Simulation summary

We ran RPBE//r²SCAN+rVV10 on the reaction SiH4(g) + Cl* → H* + SiH3Cl(g) (exchange with a surface group; the two bonds swap partners) at a surface Si atom on Cl-covered Si(001)-2×1, strained by +1.5% in its plane (2.44 nm² cell) (remark: not checked against measurements) and found that its activation barrier (from the adsorbed state) is 1.99 eV, its transition-state energy (relative to the separated reactants) is 2.07 eV, its reverse barrier (from the adsorbed products) is 1.33 eV and its overall barrier (largest rise from any state to a later one, desorption included) is 2.07 eV.

When the reaction MoOCl3* + H2 → MoHCl3(OH)* on methylated a-SiO<sub>2</sub> (SiOCH model, 2.8 Si-CH<sub>3</sub>/nm², 1.4 OH/nm²) after the reaction O-H* + MoOCl<sub>4</sub> → O-MoOCl<sub>3</sub>* + HCl (supercell area of 1.45 nm²) is calculated with HSE06-D3(BJ)//r²SCAN+rVV10 (remark: not checked against measurements; one patch of a glass that a learned potential made; the reference surface relaxed to a lower form; the slab may have a lower form), the activation barrier (from the adsorbed state) is 2.14 eV, the transition-state energy (relative to the separated reactants) is 2.05 eV and the reaction energy (from the separated reactants to the adsorbed products, with the surface annealed) is 0.50 eV.